cubic LiZr in Pm-3m, No. 221 was studied in PBEsol, where its mean atomic volume equals 18 A^3/atom.